[r2SCAN+D3(BJ)] MoNbS4 (space group P-6m2): V/N = 18.6 Å³ per atom
[WC] Sc4In3N7 (space group R-3m), R-3m order with 14% unlike pairs: V/N = 11.9 Å³ per atom
[GFN1-xTB (tight binding)] TiMo2SnSe8 (space group C2/m), -2% uniaxial strain along [001] (remark: doubtful: it relaxed to a cell whose proportions differ from the given one's by over 8%): V/N = 21.1 Å³ per atom
[SevenNet-l3i5+D3(BJ) (machine-learned potential)] ZrGe2SiO8 (space group Cmmm): V/N = 10.0 Å³ per atom
[PET-OMAD-S (machine-learned potential)] anti-Ruddlesden–Popper Ca4As2O (space group I4/mmm): V/N = 22.1 Å³ per atom
[DFT (LDA)] Cd4HgTe5 (space group Imm2): V/N = 33.3 Å³ per atom
[SevenNet-0 (machine-learned potential)] HfTi2VS8 (space group Pmmm), -1% biaxial strain in the (100) plane: V/N = 20.0 Å³ per atom
[GFN1-xTB (tight binding)] InB5N6 (space group P-62m), at 6 GPa: V/N = 9.1 Å³ per atom